Formula, Case, Functional, Remark, Reaction energy with each species adsorbed separately [eV]
reaction Ru(tmm)* → Ru* + tmm* on Al/Ru-terminated RuAl(110), tmm: trimethylenemethane, optB88-vdW//rev-vdW-DF2, this method puts whole depositions too far uphill, 0.35
scission of surface-bound HCOOH into surface-bound HCO and OH on Rh(211) predosed with Cl to 5.6 atoms/nm², 1.07 nm² cell, r2SCAN+rVV10//rev-vdW-DF2, not checked against measurements; the slab's lower magnetic state isn't used, 0.24